DFT results

We ran r²SCAN on a single oxygen vacancy near the interface between (100)-oriented orthorhombic Hf$_{0.5}$Zr$_{0.5}$O$_2$ and the amorphous SiO$_2$ beneath it (3.0 Å into the orthorhombic Hf0.5Zr0.5O2 from interface 1, total charge +2, reaction: H in the O vacancy + H on a nearby anion → the vacancy + H2) (remark: one path at one site in one model; the reactants have a lower arrangement; not checked against measurements) and found that its forward barrier height is 0.48 eV and its total-energy change from initial to final state is 0.11 eV. We ran HSE on a Si dangling bond (backed by three O) near the interface of SiO2 on Si(001) (model 2) (2.6 Å into the amorphous SiO2 from interface 1, total charge 0, reaction: Si-Cl + H2O → Si-OH + HCl) (remark: one path at one site in one model; not checked against measurements) and found that its forward barrier height is 1.07 eV, its reverse energy barrier is 1.48 eV and its total-energy change from initial to final state is -0.41 eV. When a regular Si-O bond near the interface of HfO2/nitrided SiO2 on Si(001) (1.4 Å into the amorphous SiO2 from interface 2, the first interface of SiO2 with HfO2, total charge 0, reaction: Si-O + H2 → Si-H + H-O) is calculated with RPBE (remark: one path at one site in one model; an end point may not be fully relaxed; the path dips below its start; the reactants have a lower arrangement; not checked against measurements), the forward barrier height is 2.00 eV and the total-energy change from initial to final state is 1.42 eV. When near-interface O vacancy in GeO$_2$/Ge(001) (1.9 Å into the amorphous GeO2 from interface 1, total charge 0, reaction: Ge-Ge + H2O → Ge-OH + H-Ge) is calculated with r2SCAN+rVV10 (remark: one path at one site in one model; may include a change elsewhere in the stack; not checked against measurements), the forward barrier height is 1.64 eV. We ran HISS on a native O atom near the interface of Si$_4$O$_5$N$_2$ on Si(001) (0.6 Å into the Si from interface 2, total charge +1, reaction: H in a bond of the channel → H on the interface's O) (remark: one path at one site in one model; an end point may not be fully relaxed; more than one step, with one saddle converged; the reactants have a lower arrangement; not checked against measurements) and found that its forward barrier height is 1.82 eV. We ran RPBE on a pristine Hf–O bond near the a-HfO$_2$/a-SiO$_2$ interface (structural model 2) (0.9 Å into the amorphous HfO2 from interface 1, total charge 0, reaction: among the atoms of Hf-O + H2, a step that breaks Hf-O and H-H and forms Hf-O, Hf-H, Hf-O and O-H) (remark: one path at one site in one model; a more direct path may be much lower; may include a change elsewhere in the stack; not checked against measurements) and found that its forward barrier height is 0.71 eV. We ran r²SCAN on the •C≡Si3 defect near the interface of SiO$_2$ on polar-face 4H-SiC in model 2 (0.8 Å into the 4H-SiC from interface 2, the C face, (000-1), of 4H-SiC against SiO2, total charge 0, reaction: C• + H2 → C-H + H) (remark: one path at one site in one model; the start is hardly a minimum; the same calculation in HSE06 missed its lab check) and found that its forward barrier height is 0.02 eV and its total-energy change from initial to final state is -0.10 eV. We ran HISS on Si dangling bond with two Si and one O back bonds near the Si(001)/HfO$_2$ interface (0.4 Å into the Si from interface 1, the upper (001) face of Si against HfO2, total charge 0, reaction: Si-H → H in one of that atom's back bonds) (remark: one path at one site in one model; the same calculation in HSE06 missed its lab check) and found that its forward barrier height is 2.15 eV, its reverse energy barrier is 0.12 eV and its total-energy change from initial to final state is 2.03 eV. We ran r²SCAN on a regular Si-N bond near the interface of Si$_3$N$_4$-covered polar Al$_{0.25}$Ga$_{0.75}$N faces (1.1 Å into the amorphous Si3N4 from interface 2, the N face, (000-1), of Al0.25Ga0.75N against Si3N4, total charge 0, reaction: among the atoms of Si-N + a free H atom, a step that forms N-H) (remark: one path at one site in one model; a more direct path may be much lower; an end point may not be fully relaxed; the start is hardly a minimum; the climb out of an intermediate well exceeds this barrier; more than one step, with one saddle converged; not checked against measurements) and found that its forward barrier height is 0.02 eV. When a Si dangling bond (backed by three Si, a centre of the Pb family) near the interface of SiO2 on Si0.75Ge0.25(110) strained to Si (0.7 Å into the Si0.75Ge0.25 from interface 2, total charge 0, reaction: Si-H + H2O → Si-OH + H2) is calculated with RPBE (remark: one path at one site in one model; the bonds that change differ from those named; the reactants have a lower arrangement; not checked against measurements), the forward barrier height is 1.00 eV. When an As–As bonded As dangling bond with two further Ga back-bonds, close to the Al$_2$O$_3$-on-As-terminated GaAs(001) interface (1.6 Å into the GaAs from interface 2, the lower As-terminated (001) face of GaAs against Al2O3, total charge 0, reaction: As-H + H′2 → As-H′ + HH′) is calculated with r2SCAN+rVV10 (remark: one path at one site in one model; an end point may not be fully relaxed; the climb out of an intermediate well exceeds this barrier; more than one step, with one saddle converged; not checked against measurements), the forward barrier height is 0.67 eV. We ran HSE on a Si-centred dangling bond with mixed Si₂Ge back-bonding in HfO$_2$/SiO$_2$/Si$_{0.5}$Ge$_{0.5}$(001) strained to Si (0.5 Å into the Si0.5Ge0.5 from interface 1, the upper (001) face of Si0.5Ge0.5 against SiO2, total charge 0, reaction: Si-H → bare Si + H in a nearby bond) (remark: one path at one site in one model; this method missed its lab check) and found that its forward barrier height is 2.53 eV. We ran HSE06+D3(BJ) on a dangling O bond (O bonded to only one Hf) near the amorphous HfO$_2$/single-layer WS$_2$ interface (1.4 Å into the amorphous HfO2 from interface 1, total charge 0, reaction: O-H → bare O + H on a nearby anion) (remark: one path at one site in one model; not checked against measurements) and found that its forward barrier height is 0.77 eV. When the Ge_2Si≡Ge• defect near the interface of SiO$_2$ on unstrained Si$_{0.25}$Ge$_{0.75}$(001) (0.5 Å into the Si0.25Ge0.75 from interface 2, total charge 0, reaction: Ge• + HCl → Ge-Cl + H) is calculated with HISS (remark: one path at one site in one model; the released atom ends up bonded, not free; an end point may not be fully relaxed; more than one step, with one saddle converged; the path dips below its start; the reactants have a lower arrangement; not checked against measurements), the forward barrier height is 0.44 eV. When a Ga dangling bond (backed by two As and one O) near the interface of Al2O3 on cation-terminated In0.5Ga0.5As(001) (0.5 Å into the In0.5Ga0.5As from interface 1, the upper cation-terminated (001) face of In0.5Ga0.5As against Al2O3, total charge 0, reaction: Ga-H + H2O → Ga-OH + H2) is calculated with HISS (remark: one path at one site in one model; not checked against measurements), the forward barrier height is 1.22 eV. When a regular Ga-O bond near the interface of amorphous SiO$_2$ on β-Ga$_2$O$_3$(-201) (0.0 Å into the β-Ga2O3 from interface 1, total charge 0, reaction: Ga-O + HCl → Ga-Cl + H-O) is calculated with r²SCAN (remark: one path at one site in one model; the bonds that change differ from those named; not checked against measurements), the forward barrier height is 1.40 eV, the reverse energy barrier is 1.58 eV and the total-energy change from initial to final state is -0.18 eV. When an O vacancy near the SiO$_2$/polar-Al$_{0.25}$Ga$_{0.75}$N interfaces (3.0 Å into the amorphous SiO2 from interface 1, the metal face, (0001), of Al0.25Ga0.75N against SiO2, total charge 0, reaction: Si-Si + H2 → Si-H + H-Si) is calculated with r2SCAN+rVV10 (remark: one path at one site in one model; not checked against measurements), the forward barrier height is 0.56 eV, the reverse energy barrier is 1.84 eV and the total-energy change from initial to final state is -1.28 eV. When threefold-coordinated Si with three N neighbours and one dangling bond, near the interface of SiO$_2$ on Si$_3$N$_4$ (6.8 Å into the amorphous Si3N4 from interface 1, total charge 0, reaction: Si-H → bare Si + H on a nearby anion) is calculated with RPBE (remark: one path at one site in one model; not checked against measurements), the forward barrier height is 2.37 eV, the reverse energy barrier is 0.55 eV and the total-energy change from initial to final state is 1.82 eV. When an O vacancy near the SiO$_2$/polar-GaN interfaces (6.1 Å into the amorphous SiO2 from interface 1, the Ga face, (0001), of GaN against SiO2, total charge 0, reaction: Si-Si + HF → Si-F + H-Si) is calculated with r²SCAN (remark: one path at one site in one model; may include a change elsewhere in the stack; not checked against measurements), the forward barrier height is 1.09 eV, the reverse energy barrier is 4.00 eV and the total-energy change from initial to final state is -2.91 eV. We ran r²SCAN on a Ge•(Si₂Ge) dangling bond near the relaxed Si$_{0.5}$Ge$_{0.5}$(001)/SiO$_2$ boundary (0.5 Å into the Si0.5Ge0.5 from interface 2, total charge 0, reaction: Ge-H → bare Ge + H on a nearby anion) (remark: one path at one site in one model; the same calculation in HSE06 missed its lab check) and found that its forward barrier height is 1.89 eV. We ran r2SCAN+rVV10 on V_O near the a-SiO$_2$/1L-MoS$_2$ interface (3.2 Å into the amorphous SiO2 from interface 1, total charge 0, reaction: Si-Si + H2 → Si-H + H-Si) (remark: one path at one site in one model; may include a change elsewhere in the stack; not checked against measurements) and found that its forward barrier height is 2.21 eV, its reverse energy barrier is 3.00 eV and its total-energy change from initial to final state is -0.79 eV. When V_S near the a-HfO$_2$/1L-MoS$_2$ interface (1.5 Å into the monolayer MoS2 from interface 1, total charge +2, reaction: H in the S vacancy + H on a nearby anion → the vacancy + H2) is calculated with HISS (remark: one path at one site in one model; the H2 is bound to the site; not checked against measurements), the forward barrier height is 0.39 eV, the reverse energy barrier is 0.15 eV and the total-energy change from initial to final state is 0.25 eV. We ran r²SCAN on non-defect Si-O bond near the interface of a-SiO$_2$ covered by a-La$_2$O$_3$ (2.7 Å into the amorphous SiO2 from interface 1, total charge 0, reaction: Si-O + HCl → Si-Cl + H-O) (remark: one path at one site in one model; not checked against measurements) and found that its forward barrier height is 2.96 eV, its reverse energy barrier is 3.48 eV and its total-energy change from initial to final state is -0.52 eV. When a single oxygen vacancy near the interface between (100)-oriented orthorhombic Hf$_{0.5}$Zr$_{0.5}$O$_2$ and the amorphous Al$_2$O$_3$ beneath it (2.3 Å into the amorphous Al2O3 from interface 1, total charge +1, reaction: H in the O vacancy → the vacancy + H on a nearby anion) is calculated with HISS (remark: one path at one site in one model; not checked against measurements), the forward barrier height is 3.67 eV.